Q: What does r2SCAN+rVV10 give for a surface Ti atom (bonded to 5 N, and to N of the adsorbate; 0.1 Å below the adsorbate-free surface's top heavy atom; one of 2 alike) beside reacted NF3 (split into N (on N and Ti) and 3 × F (on Ti)) on pristine TiN(100) (surface coverage 0.86 nm⁻²) (remark: other products may be lower)?
A: The shortest Ti–N bond length is 2.07 Å, the longest Ti–N bond is 2.19 Å and the d(Ti–N_ads) is 1.99 Å.